| formula | symmetry | case | functional | remark | result |
|---|---|---|---|---|---|
| hafnium aluminum carbide HfAl4C4 | P-3m1 | (0001) face | r2SCAN meta-GGA | on the second side of (0001), next to Al and C | r²SCAN barrier height Eb for dissociative chemisorption of gaseous H2 0.806 eV; EFS(H2 dissociation, adjacent fragments, r²SCAN) 0.31 eV; r2SCAN TS energy for H2 dissociation relative to the gas-phase molecule and clean surface 0.81 eV |
| silver niobium telluride AgNb2Te4 | C2/m | - | GGA-PBEsol | - | magnetic moment 0.0 Bohr magnetons per atom |
| Cu6ZrO8 | Fm-3m | (311) surface | r2SCAN meta-GGA | - | surface energy 1.2 J m-2 |
| Rb2Pd(BrO3)6 | R-3 | - | HSE06 hybrid DFT | - | calculated electronic band gap 3.4 eV |